DFT results

compound	space group	functional	mean distance d_avg of the 6 nearest atoms from the Co site [Å]
monoclinic cobalt phosphorus trisulfide	C2/m, #12	r2SCAN+rVV10	2.321